Calculated properties

| compound | symmetry | system | method | theoretical band-gap energy [eV] |
|---|---|---|---|---|
| Rb2HfF6 | P-3m1 | - | hybrid DFT (HSE06) | 9.61 |
| La2S2ScTe2 | No. 139 | - | OFR2 | 0.00 |
| MgLaIrGe2 | I-4m2 | (100) surface, 12.5 Å film | DFT (r2SCAN) | 0.00 |
| MoO2 | - | slab model of the (111) surface, ~8 Å thick | HSEsol | 2.23 |
| Li3Ni2O6Sb (010) | No. 12 | slab thickness = 13.4 Å | hybrid DFT (HSE06) | 3.79 |
| FeH3Na | No. 194 | - | PBEsol+DMFT | 0.00 |
| Mg4Ag5Zn | P4/mmm | - | DFT (PBEsol) | 0.00 |
| CdN6 | No. 5 | - | LAK | 2.61 |
| ScGaIn2N4 | Pm | - | evGW@r2SCAN | 2.30 |
| Fe4P2Sc (100) | No. 136 | slab thickness = 10.2 Å | HISS | 0.00 |
| BaBr3Rb | No. 59 | - | HSE12s | 5.34 |
| NbPt3 | Pmmn | (100) surface, 6.8 Å film | hybrid DFT (HSE06) | 0.00 |
| orthorhombic BeN2Si (010) | - | slab thickness = 11.5 Å | hybrid DFT (HSE06) | 4.81 |
| CrTa12 (10-11) | No. 166 | slab thickness = 4.6 Å | hybrid DFT (HSE06) | 0.00 |
| HgS2Sn (11-20) | No. 164 | slab thickness = 10.9 Å | HSEsol | 0.00 |
| BrSbTe | No. 156 | - | HSE06+D3 | 1.34 |